Simulation summary

Formula & Symmetry & Method & Hole effective mass at 12 degrees from the crystallographic a direction [m0] & m* of holes at 12° from the normal to (001) [m0] & b-axis hole mass mh,b [m0] \\
\hline
lanthanum magnesium borate & P2_1/c, no. 14 & r²SCAN & 11 & 19 & 23 \\